Calculated properties

rev-vdW-DF2 gives cyclo[C(CHCH3)CHCHCHCH] adsorbed on Rh(211) a shortest C–Rh bond length between adsorbate and surface of 2.10 angstrom and a r$_{max}$(C–C), adsorbate-internal bonds of 1.51 angstrom.